PBEsol on HSE06 geometries run on c-BN, Be-Mg pair (Be_B–Mg_B), charge -1, spin 1/2, about Cs symmetry, nucleus: B with 4 N at 1.53 to 1.57 Å, 2.75 Å from the atom with the most spin, mean of 2 alike finished: isotropic ¹¹B hyperfine coupling a = -4.60 MHz, axial ¹¹B hyperfine coupling b (A∥ = a + 2b) = 0.64 MHz, quadrupole coupling eQVzz/h of ¹¹B = -0.38 MHz, net spin on the atom (in its Voronoi cell) = -0.002 electrons